First-principles data

formula	symmetry	system	functional	remark	phonon thermal conductivity degradation (T = 300 K) [%]	increase in inverse thermal conductivity at 300 K [m K/kW]
ZnTe	F-43m	interstitial H, charge -1, no free-carrier scattering, 1e20 defects/cm³	r²SCAN + T-matrix and Boltzmann transport	this method missed its lab check on dopants that give free carriers; the defect's scattering is probably a little low; rough, as an atom is too loosely held to be harmonic	61	85
rutile O₂Sn	P4₂/mnm	Mg_Sn defect, charge -1, 1 unpaired electron, no free-carrier scattering, 1e20 defects/cm³, averaged over directions	PBEsol (partly with r²SCAN force constants) + T-matrix and Boltzmann transport	the same calculation in r2SCAN missed its lab check on dopants that give free carriers; the defect's scattering is probably a little low; leaves out scattering by the defect's spin or reorientation; the change in the bonds probably reaches beyond the atoms calculated; sensitive to a small gap between the defect's levels	30	11
ZB AsGa	-	Ir_Ga defect, charge +1, 1 unpaired electron, no free-carrier scattering, 1e20 defects/cm³	r²SCAN + T-matrix and Boltzmann transport	this method missed its lab check on dopants that give free carriers; the defect's scattering is probably a little low; leaves out scattering by the defect's spin or reorientation; rough, as its electronic state depends on the k-points	62	38
diamond-cubic Ge	Fd-3m	interstitial Co, charge +1, 2 unpaired electrons, no free-carrier scattering, 1e20 defects/cm³	HSE06 (partly with r²SCAN force constants) + T-matrix and Boltzmann transport	the same calculation in r2SCAN missed its lab check on dopants that give free carriers; leaves out scattering by the defect's spin or reorientation	19	3.6
MgO	Fm-3m	Zr on Mg's site, charge +1, 1 unpaired electron, no free-carrier scattering, 1e20 defects/cm³	HSE06 (partly with r²SCAN force constants) + T-matrix and Boltzmann transport	the same calculation in r2SCAN missed its lab check on dopants that give free carriers; the defect's scattering is probably a little low; leaves out scattering by the defect's spin or reorientation	27	6.9
4H-SiC	P63mc	Cl on C's site, 4H polytype, hexagonal (h) C site, charge -1, no free-carrier scattering, 1e20 defects/cm³, averaged over directions	PBEsol (partly with r²SCAN force constants) + T-matrix and Boltzmann transport	the same calculation in r2SCAN missed its lab check on dopants that give free carriers; the defect's scattering is probably a little low; from a small supercell, whose images affect the defect strongly	56	3.0
wurtzite ZnO	P63mc	interstitial Ni, charge +2, 2 unpaired electrons, no free-carrier scattering, 1e20 defects/cm³, averaged over directions	HSE06 (partly with r²SCAN force constants) + T-matrix and Boltzmann transport	the same calculation in r2SCAN missed its lab check on dopants that give free carriers; the defect's scattering is probably a little low; leaves out scattering by the defect's spin or reorientation	38	11